Computed values

[DFT-PBEsol] polar orthorhombic (Pca21) HfO2 with Ta on 3.12% of the cation sites and N on 1.56% of the anion sites, stress-free, one quasi-random Hf31TaO63N cell, single domain, axis 1 the long one and 3 along the polarization as counted from fluorite (remark: not checked against measurements): stiffness coefficient C11 = 393 GPa, stiffness coefficient C22 = 401 GPa, stiffness coefficient C33 = 394 GPa, stiffness coefficient C23 = 133 GPa, stiffness coefficient C13 = 119 GPa, stiffness coefficient C12 = 152 GPa
[r²SCAN+rVV10] Al0.67Sc0.33N:Mg,Hf (2.08 and 2.08 cat%, respectively), layered hexagonal structure with the layers fixed flat, fully relaxed, single Al30Sc16HfMgN48 SQS: ECN(Hf) = 4.9, average first-shell bond length of Hf = 2.091 Å, ECN(N) = 4.6, average first-shell bond length of N = 2.020 Å
[HSE06-D3(BJ)//r²SCAN+rVV10] H-covered Si(110) surface, apart from the reacting sites, reaction SiH3Cl(g) → SiH3* + Cl* (dissociative adsorption) at two top atoms that surface each other across a trough (bare Si and bare Si), in-plane supercell area 1.25 nm² (remark: r2SCAN+rVV10 missed its lab check on barriers): activation energy from the adsorbed state = 0.47 eV, ΔE‡ measured from the infinitely separated reactants = 0.09 eV, ΔE‡_rev = 2.62 eV, max(E_j − E_i) over all states i and later states j of the reaction path = 0.47 eV
[rev-vdW-DF2//r²SCAN+rVV10] a-SiO2 with a surface OH coverage of 4.1 per nm², tetrakis(tert-butoxo)hafnium adsorbed on a full inhibitor layer of (dimethylamino)trimethylsilane (bound by SiMe3(NMe2) + H* → SiC3H9* + C2H7N; 2.8 per nm²), in-plane cell area 1.45 nm² (remark: not checked against measurements; one patch of a glass that a learned potential made; the slab has a lower form): molecular adsorption energy (negative if bound) = -0.74 eV
[ωB97M-V//ωB97X-D3(BJ)] gas-phase dissociation PH(OMe)⁻ → P(OMe) + H⁻ (remark: not checked against measurements): 0 K dissociation energy = 3.23 eV
[CCSD(T)//ωB97X-D3(BJ)] the gas-phase dissociative ionization e⁻ + SrCp → Sr + Cp⁺ + 2 e⁻ (remark: not checked against measurements): thermochemical onset at 0 K = 11.37 eV
[DFT-r2SCAN] indium(III) arsenide [F-43m], Ti on In's site at the antiphase boundary on (110), after shear displacement parallel to the boundary plane, starting from the ideal structure, defect charge q = +1 (remark: not checked against measurements; the reference site may not be converged): E_seg at the site nearest the fault plane, negative for binding = 0.657 eV, ΔE_seg (most favorable site near the fault, negative = segregation favored) = 0.024 eV
[harmonic transition-state theory on rev-vdW-DF2] the reaction CCHCHCHCHC* → CCHCHCHCC* + H* on Ir(111) precovered with 5.8 O per nm², 1.03 nm² cell (remark: this method missed its lab check on clean surfaces' barriers; the barrier may be too high, as the path starts above the reactants' lowest state): log10 of the rate constant of the forward reaction in s⁻¹ at 200 °C = -4.4, log10 of the rate constant of the forward reaction in s⁻¹ at 300 °C = -1.4, log10 of the rate constant of the forward reaction in s⁻¹ at 400 °C = 0.8, base-10 logarithm of the per-site reverse rate constant in s⁻¹ at 300 °C and unit coverages = 1.7
[r²SCAN ΔSCF on r²SCAN+rVV10 geometries] clean TiN(100), C atom (bonded to H, O and 2 C) of intact adsorbed iPrOH, adsorbate coverage of 0.86 per nm² (remark: its lab check passed, but had no case like this; the hole is probably overscreened in this small cell): C 1s core-level binding energy relative to E_F (calibrated against one experimental peak) = 288.08 eV
[binary-encounter-Bethe (BEB) theory on Hartree-Fock orbitals with an ωB97M-V threshold] gaseous ZrCl2(OMe), name: dichloro(methoxo)zirconium (remark: not checked against measurements; Hartree-Fock's electronic state may differ from DFT's): total ionisation cross section σ_ion for 8 eV electrons = 0.0856 Å², total ionisation cross section σ_ion for 10 eV electrons = 0.370 Å², total ionisation cross section σ_ion for 12 eV electrons = 0.616 Å², total ionisation cross section σ_ion for 15 eV electrons = 2.19 Å², total ionisation cross section σ_ion for 20 eV electrons = 5.49 Å², total ionisation cross section σ_ion for 30 eV electrons = 9.96 Å²
[r²SCAN+rVV10//rev-vdW-DF2] decomposition of adsorbed Ta((CH3)3CNH)(NH) to adsorbed Ta(NH) and (CH3)3CNH on the nitrogen-terminated (10-11) surface of ε-TaN (remark: this method puts whole depositions too far uphill): ΔE_rxn (species adsorbed separately) = 0.02 eV
[DFT-r2SCAN] O vacancy near the interface of m-ZrO2(001) on a-SiO2, depth 5.9 Å into m-ZrO2 measured from interface 1, 3 Zr neighbours (remark: one site in one model; one charge is only metastable; the same calculation in HSE06 missed its lab check): CTL (0/-1) relative to the m-ZrO2 VBM = 4.22 eV, CTL (-1/-2) relative to the m-ZrO2 VBM = 4.41 eV
[LDA on r²SCAN+rVV10 geometries] free-standing (110)-cut membrane of rutile-structured SnO2 (P42/mnm) comprising 4 cationic layers, 2×1 cell, with 2 × (O replaced by 2 F) on each face per 43 Å² cell (remark: not checked against measurements): surface energy γ (mean of both faces, relative to the crystal and free HF and H2O at 0 K) = -0.02 J/m^2, energy relative to the bulk rutile (P42/mnm) phase and free HF and H2O at 0 K = -7.8 meV per cation, oxygen-to-fluorine substitution energy of the bare film per O replaced by 2 F (reactant HF, byproduct H2O, negative if favorable) = -1.837 eV, magnitude of the vacuum potential step across the slab = 0.00 eV
[detailed balance with unit sticking on rev-vdW-DF2] cyclo[CH(SiH3)CHCHCHCH] adsorbed on Si-terminated MnP-type RhSi(011) (axes b < a < c) (remark: this method missed its lab check on binding energies; a pose with a barely broken bond is lower; some starts fell apart, so it may be short-lived): log₁₀ of the desorption rate coefficient in s⁻¹ at 200 °C = 0.2, log₁₀ of the desorption rate coefficient in s⁻¹ at 300 °C = 3.6, log₁₀ of the desorption rate coefficient in s⁻¹ at 400 °C = 5.9
[ωB97X-D3(BJ)] gaseous ZrCl(OEt)⁺, doublet, cation of: chloro(ethoxo)zirconium: interatomic distance d(Zr-Cl) = 2.275 Å, interatomic distance d(Zr-O) = 1.821 Å, angle subtended at Zr by Cl and O = 110 °
[rev-vdW-DF2] bare Cu(111), ordered monolayer of the thiol C11H25NS (R-SH → RS* + ½ H2, R = 11-aminoundecyl), 5.21 molecules per nm², 2 per cell (remark: this kind of calculation missed its lab check; without the metal adatoms that real thiolates bind; such changes were mostly too negative): work function difference (coated minus uncoated) = -1.02 eV
[LAK ΔSCF on r²SCAN geometries] amorphous In-Ga-Zn oxide (In:Ga:Zn = 4:2:3), O atom (of a hydroxyl; neighbours Zn at 1.89 Å (which has 4 O), Zn at 1.93 Å (4 O); H at 0.977 Å; 0.98 Å from the defect) at interstitial H (charge +1; as a hydroxyl; nearest metals Zn at 2.4 Å, Zn at 2.5 Å, Zn at 2.6 Å, In at 2.8 Å and In at 3.6 Å) (remark: a learned potential made the glass; includes a lasting rearrangement of the glass; without the cell's charged background, about 0.2 eV higher per unit of positive charge): O 1s binding energy relative to the average for oxygen in the defect-free film = 1.07 eV
[DFT-r2SCAN] 4H-carborundum, V(Si)–Cl(C) center, 4H polytype, -1 charge state, Si site with 4 C neighbors at 1.88–1.89 Å and C site with 4 Si neighbors at 1.88–1.90 Å (remark: such values missed their lab check; the frozen core may make Si's shifts 10 to 20% too large): initial-state Si 2p ΔBE referenced to the defect-free host (1 atom, distance to defect center 2.7 Å, algebraic minimum over 2 nonequivalent sites at that distance) = 0.56 eV, Si 2p BE(defective) − BE(pristine), initial state only, 2-atom mean for the higher-valued of 2 kinds of site at 2.7 Å from the defect centre = 0.67 eV, mean initial-state Si 2p binding energy shift from the pristine crystal for 3 atoms at 3.2 Å from the defect centre, 3rd highest in value of 3 inequivalent sets there = -0.88 eV, initial-state ΔE_B(Si 2p) w.r.t. perfect crystal (one atom at r = 3.2 Å from defect center, 2nd highest value of 3 site types at this r) = -0.84 eV, silicon 2p initial-state chemical shift in binding energy, referenced to the perfect host and averaged over the 2 atoms in the highest-valued of 3 distinct sets located 3.2 Å from the centre of the defect = -0.78 eV, initial-state Si 2p core-level binding energy shift relative to the pristine crystal, averaged over 2 atoms at 3.7 Å from the defect center (lower value of 2 inequivalent site types at that distance) = -0.94 eV
[ωB97X-D3(BJ)] gaseous TeOF, name: fluorooxotellurium: interatomic distance d(Te-O) = 1.780 Å, interatomic distance d(Te-F) = 1.902 Å, angle subtended at Te by F and O = 102 °
[transition-state theory on r²SCAN+rVV10] W(110) (clean surface), reaction Hf(NMe2)4 → C8H23HfN4* + H* (by C-H scission; Hf(NMe2)4 = tetrakis(dimethylamido)hafnium) at a full inhibitor layer of isopropanol (bound by iPrOH → C3H7O* + ½ H2; 4.0 per nm²), 1.48 nm² supercell, gas pressure 10 Pa (remark: not checked against measurements; assumes that the H is carried off; other bonds change too; with estimated vibrations): log10 of the net turnover frequency in s⁻¹ at 150 °C, neglecting competing reactions = -13.5, log10 of the net turnover frequency in s⁻¹ at 250 °C, neglecting competing reactions = -12.2, log10 of the net turnover frequency in s⁻¹ at 350 °C, neglecting competing reactions = -11.3
[HSE06 + Boltzmann transport with a constant mean free path] KSn2 [P63/mmc], r2SCAN structure (remark: the same calculation in r2SCAN missed its lab check): ordinary Hall coefficient R_0 at 295 K in a weak field parallel to a (negative for electron-like carriers) = -0.052 ×10⁻¹⁰ m³/C, ordinary Hall coefficient R_0 in the low-field limit (T = 295 K, H ∥ c, negative for electrons) = -4.35 ×10⁻¹⁰ m³/C, directionally averaged low-field Hall coefficient R_0 at T = 295 K = -1.49 ×10⁻¹⁰ m³/C
[PBE0-D3(BJ)//ωB97X-D3(BJ)] gas-phase DEA reaction HfOCl2 + e⁻ → HfOCl + Cl⁻ (remark: not checked against measurements): thermochemical onset at 0 K = 1.36 eV
[DD-PBE0] an interstitial O2 molecule in amorphous InGaZnO4 (cooled at 3 K/ps), at a site beside a void where it rests at charge 0 as a triplet O2 molecule, with O bonded to no metal, and O bonded to no metal, Fermi level at the conduction band minimum, against O2 gas (remark: a learned potential made the glass; not checked against measurements, and a related check on crystals missed; without dispersion; one site in one model; includes a lasting rearrangement of the glass): ΔE_f (charge -1) = 0.34 eV, ΔE_f (charge -2) = -0.18 eV
[DFT-HSE06] alpha-aluminium oxide, Ga(Al) defect, net spin moment: 0 μB for charge 0, 1 μB for charge -1 (remark: one charge is never the lowest (negative U); from an extrapolated curve; such barriers missed their lab check, and real ones can be far lower): classical barrier to electron trapping by the defect in charge state 0, from configuration-coordinate curves = 0.31 eV, E_b (Marcus), electron capture, q = 0 = 0.32 eV
[ωB97M-V//PBE0-D3(BJ)] the gas-phase reaction Ag(hfac)(PF3) → Ag(hfac) + PF3, hfac: hexafluoroacetylacetonato (remark: not checked against measurements): bond dissociation enthalpy, ΔH_298 = 89.6 kJ mol⁻¹, Δ_rG (298 K, 1 bar) = 43 kJ mol⁻¹, Δ_rG (500 K, 1 bar) = 9 kJ mol⁻¹, Δ_rG (700 K, 1 bar) = -25 kJ mol⁻¹
[DFT-HSE06] zinc-blende aluminium arsenide [F-43m], H(i) defect, defect charge of -1: on-site force constant of H along the softest direction = 2.3 eV/Å², middle eigenvalue of the on-site force-constant matrix of H = 3.6 eV/Å², largest eigenvalue of the on-site force-constant matrix of H = 4.2 eV/Å²
[DFT-r2SCAN] polar orthorhombic (Pca21) HfO2, film orientation (001), biaxial strain +2%, switching mode uniform, path via tetragonal (remark: the same calculation in r2SCAN+rVV10 missed its lab check; the tetragonal structure is no minimum here, so the path may pass by others; real films switch at far lower fields): E_c,int from the path's maximum slope, forward direction = 17.0 MV/cm, intrinsic coercive field from the maximum slope of the switching path, backward = 16.8 MV/cm
[B2GP-PLYP-D3(BJ)//ωB97X-D3(BJ)] gaseous C2H5I, name: iodoethane: vertical IE = 9.21 eV, adiabatic ionization potential = 9.13 eV
[scalar-relativistic LDA] two-atom system of uncharged Y and I in free space, lowest electronic state found, relative to the separated-atom limit (remark: not checked against measurements): potential energy of interaction with the atoms 0.35 Å apart = 8134.4 eV, potential energy of interaction with the atoms 0.4 Å apart = 5575.8 eV, potential energy of interaction with the atoms 0.45 Å apart = 3980.7 eV, potential energy of interaction with the atoms 0.5 Å apart = 2953.3 eV, potential energy of interaction with the atoms 0.6 Å apart = 1713.5 eV, potential energy of interaction with the atoms 0.7 Å apart = 1012.6 eV
[TASK on r²SCAN geometries] Ge (Fd-3m) with In on 0.463% of the Ge sites (2.0×10²⁰ cm⁻³), periodic array of neutral dopants, at the undoped r2SCAN lattice, no spin-orbit coupling, conduction band edge taken at L (remark: not checked against measurements): dopant-induced VB edge shift (host-core reference) = 0.050 eV, spectral weight retained by the valence band edge = 96 %, projection of the VBM state onto In = 1.4 %, change in CBM energy due to doping, with the host atom cores as reference = 0.022 eV, spectral weight P_Km(k) of the conduction band edge state = 99 %, proportion of the CBM wavefunction residing on In = 0.2 %
[HSE06 on r²SCAN geometries] amorphous In-Ga-Zn oxide (In:Ga:Zn = 5:1:6), O atom (bonded to 2 In and 1 Zn at 1.94 to 2.03 Å), defect-free, quenched sample 4 (remark: such values missed their lab check; a learned potential made the glass): electric quadrupole coupling constant C_Q of the O-17 nucleus = 5.45 MHz
[a collision-limit estimate on PBE0-D3(BJ) with Lindemann falloff] the gas-phase reaction Ir(EtCp)(CO)2 → Ir(CO)2 + EtCp (remark: not checked against measurements; spin-orbit coupling is treated only roughly): log k upper limit (base 10, k in s⁻¹) at 300 °C and 100 Pa N2 = -15.9